{"formula": "Cl5MnSnTl", "sg": "C2/c", "xc": "hybrid DFT (HSE06)", "computed minimum direct band gap [eV]": 3.97, "computed band gap including spin-orbit coupling [eV]": 3.63}
{"formula": "Pd5Sc2Zr", "sg": "Pbam", "xc": "DFT (r2SCAN)", "Im ε_inter at ħω = 0.5 eV": 82, "Im ε_inter at ħω = 0.75 eV": 45, "Im ε_inter at ħω = 1 eV": 31, "Im ε_inter at ħω = 1.25 eV": 25, "Im ε_inter at ħω = 1.5 eV": 21, "Im ε_inter at ħω = 2 eV": 16}